{"compound": "CoNi4", "space_group": "I4/m", "system": "(110) surface, 3.9 Å film", "method": "r²SCAN+rVV10", "D(E) averaged from about 0.2 eV below to about 0.2 eV above E_F [states/eV per atom]": 0.835, "spin polarization P close to the Fermi level [%]": -72.74, "highest spin moment of any atom [μ_B]": 2.088}
{"compound": "MgLaRhSi2", "space_group": "I-4m2", "system": "(100) surface, 8.2 Å film", "method": "vdW-DF-cx", "D(E) averaged from about 0.2 eV below to about 0.2 eV above E_F [states/eV per atom]": 0.635}